Calculated properties

Task: estimate the GGA-PBEsol result for Ag1 Au2 La1 in #139 (in the unit cell of LaRhAu2).
Answer: density of states N(E) averaged over approximately EF ± 0.2 eV 0.654 states/eV per atom and Fermi-surface average of vF 4.645 10⁵ m/s

Task: estimate the optB86b-vdW result for Hf2TaNbGe2 in P-4m2.
Answer: density of states N(E) averaged over approximately EF ± 0.2 eV 0.376 states/eV per atom